{"compound": "Si(001)/SiO2 interface", "system": "Si dangling bond (backed by three Si, a centre of the Pb family) near the interface, 0.9 Å into the Si from interface 1, total charge 0, reaction: Si-H + H2O → Si-OH + H2", "method": "HSE06", "remark": "one path at one site in one model; the reactants have a lower arrangement; not checked against measurements", "IS energy vs. isolated neutral passivated site + H2O(g) [eV]": 0.39}